We ran optB88-vdW//r2SCAN+rVV10 on the reaction [C2H5O]* + Hf(NMe2)4 → NMe2* + [C2H5O]Hf(NMe2)3 (Hf(NMe2)4 = tetrakis(dimethylamido)hafnium) at a full inhibitor layer of ethanol (bound by EtOH → C2H5O* + ½ H2; 5.9 per nm²), less one molecule per cell, on pristine Mo(110) (1.54 nm² supercell) (remark: not checked against measurements; the reference layer relaxed to a lower form) and found that its reaction energy to the adsorbed products, relative to the separated reactants is -0.59 eV.

When the reaction N-H* + B2H6 → N-B2H5* + H2 (first ligand exchange) on β-Si3N4(0001) substrate with reactive-site densities of 6.0 NH2/nm² and 6.0 NH/nm² (1.50 nm² surface cell) is calculated with RPBE//r2SCAN+rVV10 (remark: not checked against measurements; other bonds change too), the reaction energy from separated reactants to separated products is -0.30 eV, the pre-desorption reaction energy, from separated reactants to adsorbed products is -0.29 eV and the desorption energy of the gaseous product is -0.01 eV.

We ran optB88-vdW//r2SCAN+rVV10 on the reaction [CH3O3S]* + Ru(EtCp)2 → EtCp* + [CH3O3S]Ru(EtCp) (Ru(EtCp)2 = bis(ethylcyclopentadienyl)ruthenium) at a full inhibitor layer of methanesulfonic acid (bound by MeSO3H + OH* → CH3SO3* + H2O; 0.7 per nm²) on SiOCH, modeled as methylated amorphous SiO2 with 2.8 Si-CH3 and 1.4 OH per nm² (1.45 nm² supercell) (remark: not checked against measurements; one patch of a glass that a learned potential made; the slab may have a lower form) and found that its reaction energy to the adsorbed products, relative to the separated reactants is 1.65 eV and its reaction energy from the separated reactants to the separated products is 2.30 eV.

When the reaction Ru(cyclo[C(CH2CH3)CCHCHCH])* → Ru* + cyclo[C(CH2CH3)CCHCHCH]* on Ru(10-15) is calculated with r2SCAN+rVV10//rev-vdW-DF2 (remark: this method puts whole depositions too far uphill), the ΔE_rxn (species adsorbed separately) is -0.03 eV.

When the etch step *WOCl + *Cl → WOCl2(g) (the W is an adatom, and takes Cl from the terrace) on W(110) with 3.5 Cl/nm² on the terrace (1.13 nm² surface cell) is calculated with RPBE//r2SCAN+rVV10 (remark: not checked against measurements; the open-shell product is less sure), the reaction energy to the separated products is 4.22 eV, the product desorption energy is 3.37 eV and the energy to desorb the gaseous product from its lowest-energy adsorbed form found is 3.70 eV.

When the reaction AlH(EtCp)* → AlH* + (EtCp)* on Al/Ni-terminated NiAl(110) is calculated with r2SCAN+rVV10//rev-vdW-DF2 (remark: this method puts whole depositions too far uphill), the ΔE_rxn (species adsorbed separately) is 0.30 eV.

When the elementary step SiCl2F* → SiCl2* + F* on Si-terminated MoSi2(10-11) (hexagonal phase) is calculated with RPBE//rev-vdW-DF2 (remark: not checked against measurements), the ΔE_rxn (species adsorbed separately) is -0.27 eV.

When the reaction O-H* + Hf(NMe2)4 → O-Hf(NMe2)3* + HNMe2 (Hf(NMe2)4 = tetrakis(dimethylamido)hafnium) at a full inhibitor layer of (diethylamino)trimethylsilane (bound by SiMe3(NEt2) + H* → SiC3H9* + C4H11N; 2.5 per nm²), less one molecule per cell, on amorphous HfO2 with 6.7 OH per nm² (1.19 nm² cell) is calculated with r2SCAN+rVV10 (remark: not checked against measurements; includes a rearrangement of the surface; one patch of a glass that a learned potential made), the reaction energy from the separated reactants to the separated products is -1.46 eV.

We ran r2SCAN+rVV10 on the reaction Mo(PhEt)2 → C16H19Mo* + H* (by C-H scission, on the surface's metal atoms; Mo(PhEt)2 = bis(ethylbenzene)molybdenum) at a full inhibitor layer of trimethoxy(propyl)silane (bound by Si(nPr)(OMe)3 → SiC5H13O2* + CH3O*; 1.7 per nm²) on bare TiN(100) surface (1.78 nm² supercell) (remark: not checked against measurements) and found that its reaction energy to the adsorbed products, relative to the separated reactants is 0.62 eV.

When the reaction Co(Me-amd)* + H* → Co* + HMe-amd* on Si-terminated CoSi2(111) (HMe-amd: N,N'-dimethylacetamidine, Me-amd: N,N'-dimethylacetamidinate) is calculated with RPBE//rev-vdW-DF2 (remark: this method puts whole depositions too far uphill), the ΔE_rxn (species adsorbed separately) is 0.59 eV.

We ran RPBE//rev-vdW-DF2 on the reaction Rh(Cp)* + O* → Rh* + cyclo[CH(O)CHCHCHCH]* on Rh(111) (remark: this method puts whole depositions too far uphill) and found that its ΔE_rxn (species adsorbed separately) is 1.64 eV.

When surface decomposition of SiH2F2* to SiH2F* + F* on the Si termination of tetragonal-phase WSi2(112) is calculated with rev-vdW-DF2 (remark: not checked against measurements), the ΔE_rxn (species adsorbed separately) is -0.97 eV.

We ran optB88-vdW//rev-vdW-DF2 on the surface reaction iPr-amd(ads) + CH3CH2OH(ads) → HiPr-amd(ads) + CH3CH2O(ads) on Cu(111) (HiPr-amd: N,N'-diisopropylacetamidine, iPr-amd: N,N'-diisopropylacetamidinate) (remark: not checked against measurements) and found that its ΔE_rxn (species adsorbed separately) is -0.30 eV.

We ran r2SCAN+rVV10//rev-vdW-DF2 on the reaction Co(cyclo[C(CHCH3)CHCHCHCH])(EtCp)* → Co(EtCp)* + cyclo[C(CHCH3)CHCHCHCH]* on Al/Co-terminated CoAl(110) (remark: this method puts whole depositions too far uphill; the energy of spin polarization is rev-vdW-DF2's; the slab's lower magnetic state isn't used) and found that its ΔE_rxn (species adsorbed separately) is -1.05 eV.

When the reaction GeH4 → GeH3* + H* on unpassivated, adsorbate-free p(2x2) Si0.5Ge0.5(100) with buckled surface dimers (1.22 nm² supercell) is calculated with HSE06-D3(BJ)//r2SCAN+rVV10 (remark: not checked against measurements; one random arrangement of the alloy), the reaction energy to the adsorbed products, relative to the separated reactants is -1.84 eV.

We ran rev-vdW-DF2 on the surface reaction AlH(CH3)2* + IrCl(CO)3* ⟶ AlH(CH3)2Cl* + Ir(CO)3* on the Al/Ir-terminated IrAl(110) slab (remark: this method puts whole depositions too far uphill; a bond is so stretched that an adsorbate may be little more than its pieces) and found that its ΔE_rxn (species adsorbed separately) is -0.82 eV.

We ran r2SCAN+rVV10//rev-vdW-DF2 on the reaction Ta(N(CH3)2)3(NH)* → Ta(N(CH3)2)3N* + H* on N-terminated ε-TaN(10-11) (remark: this method puts whole depositions too far uphill) and found that its ΔE_rxn (species adsorbed separately) is -0.68 eV.

When the reaction Si-H* + Hf(MeCp)2Me(OMe) → Si-Hf(MeCp)2(OMe)* + CH4 (Hf(MeCp)2Me(OMe) = methoxo(methyl)bis(methylcyclopentadienyl)hafnium) on Si(100)-2×1:H, with a single H on every dimer atom (1.18 nm² supercell) is calculated with HSE06-D3(BJ)//r2SCAN+rVV10 (remark: not checked against measurements; the gaseous product is hardly bound there), the reaction energy to the adsorbed products, relative to the separated reactants is -0.91 eV.

When Ta(CH3)3Cl2* → Ta(CH3)2Cl2* + CH3* on Al-terminated Al3Ta(110) is calculated with RPBE//rev-vdW-DF2 (remark: this method puts whole depositions too far uphill; an adsorbed state has a lower form, perhaps behind a barrier), the ΔE_rxn (species adsorbed separately) is -1.17 eV.

We ran r2SCAN+rVV10 on the reaction P=O + NH3 → P(NH2)-OH of one molecule with one P=O bond in Si28B6P4O75 model of BPSG with three B and two P for every 14 Si (at one 1.45 Å bond picked for a low transition state, with the attacked P bonded to O at 1.45, O at 1.56, O at 1.57 and O at 1.58 Å, and the double bond's O to P at 1.45 Å, the 2nd of 2 such) (remark: this method missed its lab check on reaction energies; the glass is a bond-switching model) and found that its product-state energy with the free molecule plus empty glass as the zero of energy (negative = more stable) is 0.35 eV.